Simulation summary

According to DFT-r2SCAN, Al substituting for Co at the Σ5 (310)[001] symmetric tilt grain boundary in fluorite CoSi2 (substituting for Co on the boundary plane, one solute atom per 0.89 nm²) (remark: not checked against measurements) has a segregation energy from a substitutional site in bulk CoSi2 (negative if bound) of -0.75 eV.
At the DFT-r2SCAN level, As on an interfacial Si site (coincidence interface, Si-terminated CoSi2(111) / Ti(0001)) (substituting on the most open Si site, one solute atom per 0.86 nm², matched at 7:12 surface cells, rotated by 10.9°, Ti strained by -2.2% and -2.2%) (remark: not checked against measurements; an idealized interface, with no sites tried inside the Ti; the partner has distorted; the host has moments that may be an artifact; the interface was relaxed in a higher electronic state) shows a segregation energy from a substitutional site in bulk CoSi2 (negative if bound) of 0.10 eV.
At the DFT-r2SCAN level, C substituting for Si at the coincidence interface of Si-terminated CoSi2(111) with Ru(0001) (substituting for Si 2.5 Å from the interface plane, one solute atom per 0.86 nm², matched at 7:13 surface cells, rotated by 5.2°, Ru strained by 2% and 2%) (remark: not checked against measurements; an idealized interface, with no sites tried inside the Ru) shows a segregation energy from a substitutional site in bulk CoSi2 (negative if bound) of -0.90 eV.
At the DFT-r2SCAN level, B substituting for Si at the coincidence interface of Si-terminated CoSi2(111) with N-terminated WC-type TaN(0001) (substituting on the most open Si site, one solute atom per 0.86 nm², matched at 7:12 surface cells, rotated by 10.9°, TaN strained by -2.2% and -2.2%) (remark: not checked against measurements; an idealized interface, with no sites tried inside the TaN; a lower structure may exist; the clean interface may be only metastable) shows a segregation energy from a substitutional site in bulk CoSi2 (negative if bound) of -0.49 eV.
According to DFT-r2SCAN, Ru substituting for Co at the coincidence interface of Si-terminated CoSi2(111) with β-Si3N4(0001) (substituting on the most open Co site, one solute atom per 0.49 nm², matched at 4:1 surface cells, rotated by 0°, Si3N4 strained by -1.2% and -1.2%) (remark: not checked against measurements; an idealized interface, with no sites tried inside the Si3N4) has a segregation energy from a substitutional site in bulk CoSi2 (negative if bound) of -1.11 eV.
According to RPBE, the S_Si substitutional defect at the coincidence interface formed by the Si-terminated (111) surfaces of CoSi2 and zinc-blende SiC (one solute atom per 1.10 nm², matched at 9:13 surface cells, rotated by 13.9°, SiC strained by 1.5% and 1.5%) (remark: not checked against measurements; an idealized interface, with no sites tried inside the SiC) has a segregation energy from a substitutional site in bulk CoSi2 (negative if bound) (most stable site) of -1.14 eV.